[DFT-PBEsol] TiPdCuIn [F-43m]: enthalpy of formation = -0.39 eV/atom
[DFT (LDA)] Hf2Co4MgZn [Amm2] (remark: doubtful: it includes the strain energy of another functional's geometry): enthalpy of formation = -0.31 eV/atom
[DFT (LDA)] K2SnHfSe4 [Imma] (remark: doubtful: it includes the strain energy of another functional's geometry): enthalpy of formation = -1.18 eV/atom
[BEEF-vdW] Mo5Ni2 [C2/m] (remark: doubtful: it includes the strain energy of another functional's geometry): enthalpy of formation = 0.20 eV/atom
[rMS-RPBEl] Au3Ge [I4/mmm]: enthalpy of formation = 0.03 eV/atom
[DFT (LDA)] Li2MoF6 [P312] (remark: doubtful: it includes the strain energy of another functional's geometry): enthalpy of formation = -2.83 eV/atom
[LAK] ScRuZn5 [P4/mmm] (remark: doubtful: it includes the strain energy of another functional's geometry): enthalpy of formation = -0.13 eV/atom
[optPBE-vdW] Pt4In3Sn [I4/mmm]: enthalpy of formation = -0.31 eV/atom
[rev-vdW-DF2] PN2F5 [P1]: enthalpy of formation = -2.00 eV/atom
[r2SCAN+rVV10] Zr2AlO [P63/mmc]: enthalpy of formation = -1.58 eV/atom
[SevenNet-l3i5 (machine-learned potential)] Sc3Hf2TaPt6 [Cmmm]: enthalpy of formation = -1.07 eV/atom
[optB88-vdW] Sn2Cd4Se3Te3 [Cm] (remark: doubtful: it includes the strain energy of another functional's geometry): enthalpy of formation = -0.35 eV/atom